Computed values

Crystal & Case & Method & Remark & 0 K thermochemical limit for the reaction [eV] \\
\hline
gas-phase electron-impact dissociative ionization Sc(OH) + e⁻ → OH⁺ + Sc + 2e⁻ & - & r2SCAN-D4//ωB97X-D3(BJ) & not checked against measurements & 18.12 \\
gas-phase ion-pair formation e⁻ + Se(OH)(OEt) → Se(OEt)⁺ + OH⁻ + e⁻ & - & PBE0-D3(BJ)//ωB97X-D3(BJ) & not checked against measurements & 9.70 \\
process MoF$_4$Cl(g) + e⁻ → MoF$_3$Cl(g) + F⁺(g) + 2e⁻ & - & r2SCAN-D4//ωB97X-D3(BJ) & not checked against measurements & 21.71 \\
MoF⁺ formation from gas-phase MoFCl (e⁻ + MoFCl → MoF⁺ + Cl + 2e⁻) & - & PBE0-D3(BJ)//ωB97X-D3(BJ) & not checked against measurements & 12.08 \\
gas-phase dissociative electron attachment e⁻ + Sr(allyl)2 → Sr(allyl)⁻ + allyl & - & PBE0-D3(BJ)//ωB97X-D3(BJ) & not checked against measurements & 1.53 \\
the gas-phase dissociative electron attachment e⁻ + CCl3Br → CCl2Br + Cl⁻ & - & CCSD(T)//ωB97X-D3(BJ) & not checked against measurements & -0.62 \\
gas-phase dissociative ionization e⁻ + SeH(NHMe) → SeH + NHMe⁺ (rearranged) + 2 e⁻ & - & B2GP-PLYP-D3(BJ)//ωB97X-D3(BJ) & not checked against measurements & 8.10 \\
gas-phase DEA reaction SiOF$_2$ + e⁻ → SiF$_2$ + O⁻ & - & r2SCAN-D4//ωB97X-D3(BJ) & not checked against measurements & 3.93 \\
process WF$_3$(OH)(g) + e⁻ → WF$_2$(OH)(g) + F⁺(g) + 2e⁻ & - & r2SCAN-D4//ωB97X-D3(BJ) & not checked against measurements; a ground state's spin is unsure & 23.13 \\
gas-phase dissociative ionization e⁻ + Cu(OH)(dmap) → Cu(OH)⁺ + dmap + 2 e⁻ & dmap: 1-dimethylamino-2-propoxo & ωB97M-V//ωB97X-D3(BJ) & not checked against measurements & 12.47 \\
process HfOF$_2$(g) + e⁻ → HfOF(g) + F⁺(g) + 2e⁻ & - & ωB97M-V//ωB97X-D3(BJ) & not checked against measurements & 23.82 \\
the gas-phase ion-pair formation e⁻ + MgF(NH2) → MgF⁺ + NH2⁻ + e⁻ & - & CCSD(T)//ωB97X-D3(BJ) & not checked against measurements & 10.64 \\
the gas-phase dissociative ionization e⁻ + CoOBr2 → CoOBr + Br⁺ + 2 e⁻ & - & B2GP-PLYP-D3(BJ)//ωB97X-D3(BJ) & not checked against measurements; the double hybrid and the other functionals disagree & 12.02 \\
gas-phase dissociative ionization e⁻ + Rh(hfac)(C2H4)2 → Rh(C2H4)2 + hfac⁺ (rearranged) + 2 e⁻ & hfac: hexafluoroacetylacetonato & B2GP-PLYP-D3(BJ)//ωB97X-D3(BJ) & not checked against measurements & 14.35 \\
gas-phase ion-pair formation e⁻ + SnH3Ph → SnH2Ph⁺ + H⁻ + e⁻ & - & PBE0-D3(BJ)//ωB97X-D3(BJ) & not checked against measurements & 9.19 \\
the gas-phase dissociative electron attachment e⁻ + Zr(NCO)(OMe)3 → Zr(NCO)(OMe)2⁻ + OCH3 & - & r2SCAN-D4//ωB97X-D3(BJ) & not checked against measurements & 4.20 \\
the gas-phase dissociative electron attachment e⁻ + WCl5 → WCl4⁻ + Cl & - & r2SCAN-D4//ωB97X-D3(BJ) & not checked against measurements & 0.96 \\
gas-phase dissociative ionization e⁻ + InCp → In + Cp⁺ + 2 e⁻ & - & PBE0-D3(BJ)//ωB97X-D3(BJ) & not checked against measurements & 11.37 \\
electron-impact fragmentation of PbCl$_2$ gas into the cation PbCl⁺ and the atomic anion Cl⁻ & - & r2SCAN-D4//ωB97X-D3(BJ) & not checked against measurements & 7.36 \\
gas-phase dissociative electron attachment e⁻ + GeMe3(SiCl3) → GeMe2(SiCl3)⁻ + CH3 & - & PBE0-D3(BJ)//ωB97X-D3(BJ) & not checked against measurements & 0.96 \\
the gas-phase dissociative electron attachment e⁻ + dmbd → CH3C(CH2)C(CH2)2⁻ + H & parent molecule: 2,3-dimethyl-1,3-butadiene & B2GP-PLYP-D3(BJ)//ωB97X-D3(BJ) & not checked against measurements & 3.15 \\
electron-impact fragmentation of BCl$_2$I gas into the cation BClI⁺ and the atomic anion Cl⁻ & - & ωB97M-V//ωB97X-D3(BJ) & not checked against measurements & 8.45 \\
gas-phase ion-pair formation e⁻ + CoCp(CO)(PH3) → CoCp(PH3)⁻ + CO⁺ + e⁻ & - & PBE0-D3(BJ)//ωB97X-D3(BJ) & not checked against measurements; the double hybrid and the other functionals disagree & 15.29 \\
the gas-phase ion-pair formation e⁻ + SnHEt3 → SnEt3⁺ + H⁻ + e⁻ & - & r2SCAN-D4//ωB97X-D3(BJ) & not checked against measurements & 8.57 \\
gas-phase dissociative ionization e⁻ + Ru(allyl)(CO) → Ru(CO)⁺ + allyl + 2 e⁻ & - & ωB97M-V//ωB97X-D3(BJ) & not checked against measurements & 10.24 \\
gas-phase dissociative ionization e⁻ + BMe(OEt) → B(OEt)⁺ + CH3 + 2 e⁻ & - & PBE0-D3(BJ)//ωB97X-D3(BJ) & not checked against measurements & 11.20 \\
the gas-phase dissociative electron attachment e⁻ + toluene → CH2Ph + H⁻ & - & CCSD(T)//ωB97X-D3(BJ) & not checked against measurements & 3.13 \\
the gas-phase dissociative ionization e⁻ + disilazane → SiH3NHSiH2⁺ + H + 2 e⁻ & - & r2SCAN-D4//ωB97X-D3(BJ) & not checked against measurements & 10.44 \\
the gas-phase dissociative ionization e⁻ + TiCl4(OH2) → TiCl4 + H2O⁺ + 2 e⁻ & - & B2GP-PLYP-D3(BJ)//ωB97X-D3(BJ) & not checked against measurements & 12.77 \\
gas-phase dissociative electron attachment e⁻ + Ga(NHMe)3 → Ga(NHMe)2 + NHMe⁻ & - & PBE0-D3(BJ)//ωB97X-D3(BJ) & not checked against measurements & 3.06 \\
gas-phase ion-pair formation e⁻ + Ta(NtBu)H2 → TaH2⁻ + NtBu⁺ (rearranged) + e⁻ & - & PBE0-D3(BJ)//ωB97X-D3(BJ) & not checked against measurements; a ground state's spin is unsure & 11.36 \\
the gas-phase dissociative ionization e⁻ + ZrF4(NHMe2) → ZrF3(NHMe2)⁺ + F + 2 e⁻ & - & r2SCAN-D4//ωB97X-D3(BJ) & not checked against measurements & 12.40 \\